Computed values

* the reaction SiH3SiHSiH3* → SiH3SiH* + SiH3* on Si/Ti-terminated C54-TiSi2(131) (axes a < b < c): harmonic transition-state theory on RPBE//rev-vdW-DF2 (remark: the saddle has no imaginary mode on a rigid slab; the barrier may be too low, as DFT didn't follow the whole path) log10 k_fwd (s⁻¹) at 200 °C 12.1, log10 k_fwd (s⁻¹) at 300 °C 12.2, log10 k_fwd (s⁻¹) at 400 °C 12.3
* formation of cyclo[CH2CH2CHCHCH]* and H* from cyclo[CH2CH2CH2CHCH]* on the NiAl(110) facet with Al/Ni termination: harmonic transition-state theory on r²SCAN+rVV10//rev-vdW-DF2 (remark: the same calculation in rev-vdW-DF2 missed its lab check on barriers) log10 k_fwd (s⁻¹) at 200 °C 2.3, log10 k_fwd (s⁻¹) at 300 °C 4.0, log10 k_fwd (s⁻¹) at 400 °C 5.2, log10(k_rev/s⁻¹) at 300 °C, per site at unit coverages 6.3, log10 of the reactive sticking probability at 300 °C -7.4
* Mo(PF2)(PF3)* fragmentation step giving Mo(PF3)* + PF2* on an Mo(110) slab: harmonic transition-state theory on optB88-vdW//rev-vdW-DF2 (remark: the same calculation in rev-vdW-DF2 missed its lab check on barriers) log10 k_fwd (s⁻¹) at 200 °C 10.5, log10 k_fwd (s⁻¹) at 300 °C 10.9, log10 k_fwd (s⁻¹) at 400 °C 11.2, log10(k_rev/s⁻¹) at 300 °C, per site at unit coverages 11.2
* the reaction CH2C(O)O* → CH2CO* + O* on Cu(111): harmonic transition-state theory on r²SCAN+rVV10//rev-vdW-DF2 (remark: the same calculation in rev-vdW-DF2 missed its lab check on barriers) log10 k_fwd (s⁻¹) at 200 °C 2.1, log10 k_fwd (s⁻¹) at 300 °C 4.3, log10 k_fwd (s⁻¹) at 400 °C 5.8, log10(k_rev/s⁻¹) at 300 °C, per site at unit coverages 12.9
* the reaction Ta(NH2)Br2* → Ta(NH)Br2* + H* on N-terminated ε-TaN(10-11): harmonic transition-state theory on rev-vdW-DF2 (remark: this method missed its lab check on barriers) log10 k_fwd (s⁻¹) at 200 °C 5.3, log10 k_fwd (s⁻¹) at 300 °C 6.6, log10 k_fwd (s⁻¹) at 400 °C 7.5, log10(k_rev/s⁻¹) at 300 °C, per site at unit coverages -6.9
* the reaction Ir(acac)* + O* → Ir(CH3C(O)CC(CH3)O)* + OH* on Ir(111), acac: acetylacetonate: harmonic transition-state theory on RPBE//rev-vdW-DF2 log10 of the forward rate coefficient in s⁻¹ per surface site at 200 °C, for unit coverages of the reactants 3.9, log10 of the forward rate coefficient in s⁻¹ per surface site at 300 °C, for unit coverages of the reactants 5.7, log10 of the forward rate coefficient in s⁻¹ per surface site at 400 °C, for unit coverages of the reactants 6.9, log10(k_rev/s⁻¹) at 300 °C, per site at unit coverages 8.1
* decomposition of surface-bound CH3N(CH2)NH2 to surface-bound CH3N(CH)NH2 and hydrogen adatom on Co(0001): harmonic transition-state theory on RPBE//rev-vdW-DF2 log10 k_fwd (s⁻¹) at 200 °C 8.1, log10 k_fwd (s⁻¹) at 300 °C 9.0, log10 k_fwd (s⁻¹) at 400 °C 9.7, log10(k_rev/s⁻¹) at 300 °C, per site at unit coverages 7.8
* the reaction Co(EtCp)* + H* → Co* + EtCpH* on Si-terminated CoSi2(111), EtCpH: 1-ethylcyclopentadiene: harmonic transition-state theory on RPBE//rev-vdW-DF2 (remark: the saddle is only one stage's, and another may be higher; DFT didn't follow the whole path; the saddle is mainly another motion than the bond's breaking) log10 of the forward rate coefficient in s⁻¹ per surface site at 200 °C, for unit coverages of the reactants -5.6, log10 of the forward rate coefficient in s⁻¹ per surface site at 300 °C, for unit coverages of the reactants -2.3, log10 of the forward rate coefficient in s⁻¹ per surface site at 400 °C, for unit coverages of the reactants 0.0, log10(k_rev/s⁻¹) at 300 °C, per site at unit coverages 10.6
* reaction Ru(PhEt)(chd)* → Ru(cyclo[CH2CHCHCHCHCH])(PhEt)* + H* on Ru(0001) precovered with 7.5 O per nm², 1.59 nm² cell, PhEt: ethylbenzene, chd: 1,3-cyclohexadiene: harmonic transition-state theory on RPBE//rev-vdW-DF2 (remark: may be too fast, as any rise to the separated fragments isn't counted; the reactant is unbound in this method, so this means little) log10 k_fwd (s⁻¹) at 200 °C 13.0, log10 k_fwd (s⁻¹) at 300 °C 13.1, log10 k_fwd (s⁻¹) at 400 °C 13.1
* the reaction chd* → cyclo[CH2CHCHCHCHCH]* + H* on N/Ti-terminated TiN(100), chd: 1,3-cyclohexadiene: harmonic transition-state theory on r²SCAN+rVV10//rev-vdW-DF2 (remark: the same calculation in rev-vdW-DF2 missed its lab check on barriers) log10 k_fwd (s⁻¹) at 200 °C 2.9, log10 k_fwd (s⁻¹) at 300 °C 4.6, log10 k_fwd (s⁻¹) at 400 °C 5.7, log10(k_rev/s⁻¹) at 300 °C, per site at unit coverages 3.8, log10 of the reactive sticking probability at 300 °C -4.0
* CH3CCHC(ads) → CH2CCHC(ads) + H(ads) on IrAl(110) with mixed Al/Ir termination: harmonic transition-state theory on r²SCAN+rVV10//rev-vdW-DF2 (remark: the same calculation in rev-vdW-DF2 missed its lab check on barriers) log10 k_fwd (s⁻¹) at 200 °C 6.2, log10 k_fwd (s⁻¹) at 300 °C 7.1, log10 k_fwd (s⁻¹) at 400 °C 7.8, log10(k_rev/s⁻¹) at 300 °C, per site at unit coverages 5.5
* the reaction EtCpH* → (EtCp)* + H* on Rh(211), EtCpH: 1-ethylcyclopentadiene: harmonic transition-state theory on RPBE//rev-vdW-DF2 log10 k_fwd (s⁻¹) at 200 °C 7.4, log10 k_fwd (s⁻¹) at 300 °C 8.4, log10 k_fwd (s⁻¹) at 400 °C 9.1, log10(k_rev/s⁻¹) at 300 °C, per site at unit coverages 5.1, log10 of the reactive sticking probability at 300 °C -0.1
* reaction NiCp2* → Ni(Cp)* + (Cp)* on Ni-terminated δ-Ni2Si(100) (axes b < a < c) precovered with 6.4 CH3 per nm², surface cell area 1.57 nm²: harmonic transition-state theory on r²SCAN+rVV10//rev-vdW-DF2 (remark: the same calculation in rev-vdW-DF2 missed its lab check on clean surfaces' barriers; a lower path may have been missed; DFT didn't follow the whole path; may be too fast, as any rise to the separated fragments isn't counted) log10 k_fwd (s⁻¹) at 200 °C -2.7, log10 k_fwd (s⁻¹) at 300 °C 0.1, log10 k_fwd (s⁻¹) at 400 °C 2.0, log10 of the reactive sticking coefficient at 300 °C, neglecting site blocking by the layer -12.5
* the reaction CH3C(CH3)CH3* → CH3C(CH2)CH3* + H* on Ru/Si-terminated CsCl-type RuSi(110): harmonic transition-state theory on r²SCAN+rVV10//rev-vdW-DF2 (remark: the same calculation in rev-vdW-DF2 missed its lab check on barriers) log10 k_fwd (s⁻¹) at 200 °C 9.9, log10 k_fwd (s⁻¹) at 300 °C 10.7, log10 k_fwd (s⁻¹) at 400 °C 11.2, log10(k_rev/s⁻¹) at 300 °C, per site at unit coverages 8.3
* surface reaction Al(N(CH3)2)F(ads) → AlF(ads) + N(CH3)2(ads) on RhAl(110) with Al/Rh termination: harmonic transition-state theory on r²SCAN+rVV10//rev-vdW-DF2 (remark: the same calculation in rev-vdW-DF2 missed its lab check on barriers) log10 k_fwd (s⁻¹) at 200 °C 6.6, log10 k_fwd (s⁻¹) at 300 °C 7.6, log10 k_fwd (s⁻¹) at 400 °C 8.3, log10(k_rev/s⁻¹) at 300 °C, per site at unit coverages 10.6
* surface reaction TiI2* → TiI* + I* on the Al-terminated γ-TiAl(110) surface: harmonic transition-state theory on optB88-vdW//rev-vdW-DF2 (remark: the same calculation in rev-vdW-DF2 missed its lab check on barriers) log10 k_fwd (s⁻¹) at 200 °C 4.6, log10 k_fwd (s⁻¹) at 300 °C 6.0, log10 k_fwd (s⁻¹) at 400 °C 6.9, log10(k_rev/s⁻¹) at 300 °C, per site at unit coverages 11.3